Simulation summary

Al₂ScGaIn₂N₆ (Cm, No. 8) | LDA (remark: doubtful: it includes the strain energy of another functional's geometry) | ΔE_mix vs. P31m In₂GaAl₃N₆ and P31m In₂GaSc₃N₆: -7.667 meV/atom